We ran LDA on rock-salt VN and found that its N(E) within ~0.2 eV of E_F is 0.781 states/eV per atom and its Fermi velocity averaged over the Fermi surface is 4.552 10⁵ m/s. We ran PBE on As2 In4 N1 P1 in Cm, No. 8 and found that its a-axis length is 13.67 Å, its b is 4.128 Å, its c-axis lattice parameter is 7.175 Å, its density is 5.458 g cm⁻³, its average nearest-neighbor distance ⟨d_NN⟩ is 2.410 Å and its conventional unit cell angle β is 100.5 deg. When Hf1 O6 Sr2 Ti1 in Pmm2, No. 25 (biaxial ε_∥ = -1.5%, (100) plane) is calculated with PBEsol, the a-axis length is 4.043 Å, the b is 7.814 Å, the c-axis lattice parameter is 3.997 Å, the density is 6.543 g cm⁻³, the average nearest-neighbor distance ⟨d_NN⟩ is 2.083 Å and the min. Hf–1NN distance is 1.980 Å. We ran PBE on O3 W1 in Pm-3m, No. 221 (uniaxial strain ∥ [001]: +2%) (remark: without LO-TO splitting) and found that its top zone-centre optical mode is 545 cm-1. We ran revTPSS on VGe2Sb in R3m and found that its V/N is 19 Å³ per atom. When Br2 Cs3 I3 Rb2 in I4/mmm, No. 139 is calculated with RPBE (remark: doubtful: it includes the strain energy of another functional's geometry), the E_form is -1.6 eV per atom. We ran PBE on Li1 P1 Zn1 in F-43m, No. 216 (uniaxial strain ∥ [110]: +0.75%) (remark: doubtful) and found that its effective mass of electrons is 0.33 m₀. We ran PBEsol on O6 Si2 Sn1 in C222, No. 21 (at 3 gigapascals) (remark: doubtful) and found that its direction-averaged hole mass m_h (harmonic mean) is 1.764 m₀. We ran PBEsol on MgCdHg2S4 in Pmm2 and found that its computed bandgap is 0.8 eV. When Co1 Ge4 Pt3 in Pm, No. 6 is calculated with PBE, the E_form is -0.4 eV per atom. When double perovskite Sr2AlSbO6 (at 10 gigapascals) is calculated with PBE+D4 (remark: doubtful), the direction-averaged hole mass m_h (harmonic mean) is 0.909 m₀. We ran PBE on AgAlTe2 in P-3m1 (+3% biaxial strain in the (0001) plane, other dimensions held) (remark: without LO-TO splitting) and found that its top zone-centre optical mode is 246 cm-1.